step MoO2Cl2* + Si* → MoO2Cl* + SiCl* on Mo(110) with a preadsorbed Si coverage of 16.9 nm⁻², surface cell area 1.12 nm² by r2SCAN+rVV10//rev-vdW-DF2 (remark: this method puts whole depositions too far uphill; the surface itself rearranges; the layer rearranges into a higher form than its reference, and a lower one may exist; a ligand has nearly left the adsorbed molecule) → ΔE_rxn (species adsorbed separately) -0.75 eV
C2H5* → C2H4* + H* on Ru(10-11) by r2SCAN+rVV10//rev-vdW-DF2 (remark: not checked against measurements) → ΔE_rxn (species adsorbed separately) -0.56 eV